DFT results

* gas-phase reaction GaI3 + H2S → GaI2(SH) + HI: transition-state theory on ωB97M-V//PBE0-D3(BJ) (remark: not checked against measurements; the barrier from the reactants' complex may be much higher) log10 of the rate per molecule in s⁻¹ under 100 Pa of the co-reactant (200 °C) -1.8, log10 of the rate per molecule in s⁻¹ under 100 Pa of the co-reactant (300 °C) -1.0, log10 of the rate per molecule in s⁻¹ under 100 Pa of the co-reactant (400 °C) -0.5
* gas-phase reaction Mo(EtCp)2H2 + H2 → Mo(EtCp)H3 + EtCpH: transition-state theory on CCSD(T)//PBE0-D3(BJ) (remark: not checked against measurements; the saddle lies below the separated products; a ground state's spin is unsure; the products need a change of spin; oxidative addition wasn't searched) log10 of the rate per molecule in s⁻¹ under 100 Pa of the co-reactant (200 °C) -28.2, log10 of the rate per molecule in s⁻¹ under 100 Pa of the co-reactant (300 °C) -22.5, log10 of the rate per molecule in s⁻¹ under 100 Pa of the co-reactant (400 °C) -18.6
* gas-phase reaction MoEt6 + NH3 → MoEt5(NH2) + C2H6: transition-state theory on r²SCAN-D4//PBE0-D3(BJ) (remark: not checked against measurements; the barrier from the reactants' complex may be much higher) log10 of the rate per molecule in s⁻¹ under 100 Pa of the co-reactant (200 °C) -7.7, log10 of the rate per molecule in s⁻¹ under 100 Pa of the co-reactant (300 °C) -5.9, log10 of the rate per molecule in s⁻¹ under 100 Pa of the co-reactant (400 °C) -4.6
* gas-phase reaction Ba(dmap)2 + H2O → Ba(OH)(dmap) + Hdmap, dmap: 1-dimethylamino-2-propoxo: transition-state theory on ωB97M-V//PBE0-D3(BJ) (remark: not checked against measurements; the saddle lies below the separated products; the reactants first form a complex; the barrier from the reactants' complex may be much higher; at the collision or kT/h limit) log10 of the rate per molecule in s⁻¹ under 100 Pa of the co-reactant (400 °C) 6.9